SiO₂(101) (α-cristobalite, single SiOH: 4.9 nm⁻²), C atom (in C6H20HfLaN3O2; bonded to 3 H, N and La) of the adsorbed product of the step La-O-H* + Hf(NMe2)4 → La-O-Hf(NMe2)3* + HNMe2 (earlier: LaCp3 binds at O-H and loses Cp as CpH, then H2O replaces the grafted group's Cp with OH, releasing CpH (twice)), areal coverage of 0.61 per square nanometer
functional: r2SCAN ΔSCF on r2SCAN+rVV10 geometries
remark: not checked against measurements; the product may have lower forms; less sure, as electrons probably drifted into a level that the hole pulls down
core-level shift of C 1s, referenced to C bonded to 3 H and N in isolated Hf(NMe2)4, mean of 8 such atoms: 0.84 eV
screening contribution to the C 1s CLS relative to gas-phase TDMAHf (C bonded to 3 H and N, averaged over 8 such atoms): -0.59 eV

monoclinic HfO₂(1̄11) hydroxylated to 2.3 bridged and 2.3 terminal OH groups/nm², C atom (bonded to 3 H and C; one of 3 alike) of intact adsorbed (2,4-dimethylpentadienyl)(ethylcyclopentadienyl)ruthenium, areal coverage of 0.76 per square nanometer
functional: PBEsol ΔSCF on r2SCAN+rVV10 geometries
remark: not checked against measurements
core-level C 1s binding-energy shift (relative to C bonded to 3 H and C in gaseous Ru(EtCp)(dmpd), C-C 1.50 Å): -0.32 eV